compound; symmetry; system; method; remark; net spin on the atom (in its Voronoi cell) [electrons]; net s spin on the atom (in its PAW sphere) [electrons]; net p spin on the atom (in its PAW sphere) [electrons]; net d spin on the atom (in its PAW sphere) [electrons]
o-hafnium dioxide; #29; nearest-neighbor F_O–La_Hf pair, charge +1, spin 1/2, on the O site with 3 Hf at a mean 2.10 Å, about C1 symmetry, nucleus: Hf with 7 O at 2.01 to 2.33 Å, 2.09 Å from the atom with the most spin; HSE06; "a lower, rearranged state exists; the electron may be partly the host's own"; -0.011; -0.001; -0.001; -0.011